First-principles data

At the PBEsol on HSE06 geometries level, a complex of an O vacancy and an O vacancy in θ-aluminum oxide (C2/m) (charge -1, spin 1/2, on the O site with 3 Al at a mean 1.83 Å and the O site with 3 Al at a mean 1.79 Å, about C1 symmetry, nucleus: Al with 6 O at 1.84 to 2.04 Å, 5.28 Å from the atom with the most spin) shows a quadrupole coupling eQVzz/h of ²⁷Al of 3.30 MHz and a net spin on the atom (in its Voronoi cell) of 0.008 electrons. At the HSE06 level, Be on Al's site next to Mg on Al's site in wurtzite AlN (P63mc) (charge 0, spin 1, about C1 symmetry, nucleus: Al with 4 N at 1.87 to 1.90 Å, 1.88 Å from the atom with the most spin) shows a quadrupole coupling eQVzz/h of ²⁷Al of 4.73 MHz, a field-gradient asymmetry η of 0.28, a net spin on the atom (in its Voronoi cell) of -0.002 electrons, a net s spin on the atom (in its PAW sphere) of -0.003 electrons, a net p spin on the atom (in its PAW sphere) of -0.005 electrons and a net d spin on the atom (in its PAW sphere) of 0.004 electrons.